VNa3B6O13 [#19], structure relaxed at the r²SCAN level; an optimally tuned hybrid; calculated direct gap E_g^dir: 6.61 eV